| Crystal | System | Theory | Remark | Result |
|---|---|---|---|---|
| Al/Ni-terminated NiAl(110) with one Ni atom 0.2 Å below the surface replaced by Ge | Ge moves off-site on relaxation | RPBE on rescaled rev-vdW-DF2 geometries | the same calculation in rev-vdW-DF2 missed its lab check on pure metals | substitution energy of Ge for Ni relative to solid Ge and ferromagnetic bulk Ni 0.55 eV; seg. energy (ref. like site at depth 4.2 Å, negative favors this site) -1.85 eV |
| fragmentation of an isolated CuCl(NH2) molecule into CuCl⁻ and NH2 upon electron attachment | - | B2GP-PLYP-D3(BJ)//ωB97X-D3(BJ) | not checked against measurements; the double hybrid and the other functionals disagree | 0 K thermochemical threshold energy 0.17 eV |